Simulation summary

According to harmonic transition-state theory on RPBE//rev-vdW-DF2, Ru(C2H5)(a) → Ru(a) + C2H5(a) on the (0001) face of ruthenium has a log10(k_f/s⁻¹) at 200 °C of 2.7, a log10(k_f/s⁻¹) at 300 °C of 4.3, a log10(k_f/s⁻¹) at 400 °C of 5.5 and a log₁₀(k_−1/s⁻¹), reverse step, per site with θ = 1 for each reacting adsorbate, T = 300 °C of 8.5. According to transition-state theory on ωB97M-V//r²SCAN+rVV10, the reaction SiPh(OMe)3 → SiPh(OMe)2* + OMe* (SiPh(OMe)3 = trimethoxy(phenyl)silane) on amorphous HfO2 with 6.7 OH/nm² (1.19 nm² cell, gas at 10 Pa) (remark: r2SCAN+rVV10 missed its lab check on sticking probabilities; a lower path may exist; a proton moves first, over the path's highest saddle; includes a surface proton's move; one patch of a glass that a learned potential made; other bonds change too; the product can fall back, so it assumes a further step that takes 1 s) has a log10 of the net rate per site in s⁻¹ at 150 °C, for this reaction in the absence of competing ones of 0.7, a log10 of the net rate per site in s⁻¹ at 250 °C, for this reaction in the absence of competing ones of -1.3, a log10 of the net rate per site in s⁻¹ at 350 °C, for this reaction in the absence of competing ones of -3.7 and a log10 of the net rate per site in s⁻¹ at 450 °C, for this reaction in the absence of competing ones of -5.5. At the HSE level, tin substituting for germanium in rhombohedral germanium monotelluride (with the pure elements as reservoirs) (remark: not checked against measurements) shows a formation energy for E_F in the middle of the band gap of -0.26 eV, a q minimizing the formation energy E_f(q) at E_F = E_g/2 above the VBM of 0.00 e and a defect formation energy at the valence band maximum (q = 0) of -0.26 eV. At the transition-state theory on HSE06-D3(BJ)//r²SCAN+rVV10 level, WOCl4 adsorbed on amorphous Si3N4 surface with 4.3 NH2 nm⁻² and 4.3 NH nm⁻² (1.16 nm² cell, gas at 10 Pa) (remark: not checked against measurements; includes a surface proton's move; one patch of a glass that a learned potential made; the slab has a lower form) shows a log10 of the equilibrium fractional coverage by the intact molecule at 250 °C, ignoring reactions of 0.0.